Simulation summary

4H-carborundum, Sn substituting for C, 4H structure, uncharged defect at the h site of the C sublattice, mean over all directions
functional: r2SCAN + T-matrix and Boltzmann transport
remark: this method missed its lab check
defect concentration giving Δκ_L/κ_L,0 = −10% at 300 K: 1.1e+18 per cm³
defect concentration giving Δκ_L/κ_L,0 = −50% at 300 K: 3.6e+19 per cm³